Simulation summary

r2SCAN gives monoclinic Ba3Ni2P4 in C2/m, no. 12 a g(EF) of 0.42 per eV per atom.